Computed values

optB88-vdW//rev-vdW-DF2 run on SiCH3(a) → CH3(a) + Si(a) on the Al-terminated (001) face of θ-CuAl2 (remark: the same calculation in rev-vdW-DF2 missed its lab check) finished: activation barrier from the adsorbed reactant = 0.90 eV
DD-PBE0 on HSE06 geometries run on HfZrO4 (hafnium zirconate) [#7], nitrogen incorporated on the oxygen sublattice, polar orthorhombic phase, Hf and Zr in alternate (001) planes, charge +2, spin 1/2, on the O site with 2 Hf and 1 Zr at a mean 2.11 Å, about C1 symmetry, nucleus: Zr with 7 O at 2.02 to 2.45 Å, 3.25 Å from the atom with the most spin (remark: the isotropic part is numerically unsure by about 3 MHz; the isotropic part lacks core polarization) finished: isotropic ⁹¹Zr hyperfine coupling a = -13.6 MHz
r²SCAN+rVV10 run on hexafluorobutadiene adsorbed on bare Ti(0001), coverage 0.84 per nm², intact (remark: the slab's magnetism is unchecked; the slab's magnetism is probably much exaggerated; at best metastable, as a reacted form is lower in r2SCAN+rVV10) finished: shortest bond from adsorbate F to surface Ti = 2.45 Å, largest change in C-F bond length on adsorption = 0.025 Å
RPBE on rescaled rev-vdW-DF2 geometries run on Mn-doped Al(111) (one substitutional dopant, site 2.4 Å below the surface) (remark: the same calculation in rev-vdW-DF2 missed its lab check on pure metals) finished: substitution energy (Mn taken from a free Mn atom, Al returned to solid Al) = -3.55 eV, segregation energy (from the like site 4.7 Å deep, negative if this site is favored) = 0.14 eV
ωB97M-V//ωB97X-D3(BJ) run on gas-phase silyl group transfer between GeCl4 and Si2H6 producing GeCl3SiH3 and SiH3Cl (remark: not checked against measurements) finished: activation enthalpy at 298 K (from separated reactants, singlet path) = 219.0 kJ/mol
LDA run on rutile TiO2 with 2 Ti replaced by La and 1 oxygen vacancy in a supercell of 8 formula units, (101) film strained to lattice-match SnO2, minimum-energy configuration among those sampled, P1 space group (remark: not checked against measurements; the rutile cell is probably only metastable; the rutile cell is partly reconstructed; for one orientation of the dopants) finished: strain energy relative to the stress-free cell = 42.4 meV per formula unit, mean in-plane stress (positive if tensile) = -4.9 GPa, strain imposed on the film's plane through the basal lattice constant (positive if tensile) = -4.77 %, strain imposed on the film's plane through lattice constant c (positive if tensile) = 5.28 %
HSE06 on r²SCAN+rVV10 geometries run on lutetium-doped wurtzite AlN (8.33% of cation sites), (0001) thin film under -3% biaxial strain, one quasirandom Al44Lu4N48 supercell (remark: this method missed its lab check) finished: computed band gap (counting any defect levels) = 5.44 eV
r²SCAN+rVV10 run on otherwise clean silicon(111)-2×2 with adatoms, reaction Br* + H* → HBr(g) (recombinative desorption) at an adatom and the nearest rest atom (Si-Br and Ge-H), surface cell area 1.54 nm² (remark: not checked against measurements) finished: reaction energy (to the separated products) = 2.27 eV, reaction energy (to the adsorbed products, before desorption) = 1.87 eV, desorption energy of the gaseous product = 0.40 eV
r²SCAN on r²SCAN+rVV10 geometries run on clean (110) surface of RuAl, surface Ru atom (bonded to H, 6 Al and 4 Ru, and to Si of the adsorbate; 0.1 Å above the adsorbate-free surface's top heavy atom; one of 2 alike) beside reacted SiH4 (split into SiH2 (on Ru) and 2 × H (on Ru)), areal coverage of 1.00 per square nanometer (remark: other products may be lower) finished: Bader charge of Ru (ground state) = -1.77 e, Bader charge of Ru (with the core hole, counting its charge) = -1.64 e
one-shot HSE06 on r²SCAN+rVV10 orbitals and geometries run on a free-standing (-111) film of 5 cation layers cut from monoclinic (P21/c) ZrO2, bare (remark: not checked against measurements; the k-mesh can miss a band edge) finished: ionisation energy (mean of both faces) = 7.59 eV, electron affinity (mean of both faces) = 2.48 eV, computed band gap (counting any surface states) = 5.11 eV
PBEsol (partly with r²SCAN force constants) + T-matrix and Boltzmann transport run on MgO (magnesium monoxide) [#225], potassium incorporated on the magnesium sublattice, defect charge -1, carrier-phonon scattering not included (remark: the same calculation in r2SCAN missed its lab check on dopants that give free carriers; the defect's scattering is probably a little low) finished: lattice thermal conductivity at 300 K (1e17 defects/cm³) = 54.2 W/(m K), lattice thermal conductivity at 300 K (1e18 defects/cm³) = 54.0 W/(m K), lattice thermal conductivity at 300 K (1e19 defects/cm³) = 52.4 W/(m K), lattice thermal conductivity at 300 K (1e20 defects/cm³) = 43.0 W/(m K), lattice thermal conductivity at 300 K (1e21 defects/cm³) = 24.0 W/(m K)
r²SCAN+rVV10 run on SrTiO3/CaTiO3 superlattice (perovskite structure, (111) orientation), 2/2 cation-plane stacking, zero stress, P1 symmetry, pseudocubic a ≤ b ≤ c (remark: not checked against measurements) finished: lattice constant a = 3.849 Å, lattice constant b = 3.858 Å, lattice constant c = 3.858 Å, volume per formula unit = 57.28 Å³, mean bond angle at the anions that join octahedra = 161.8 degrees, largest deviation of a cell angle from 90° = 0.1 degrees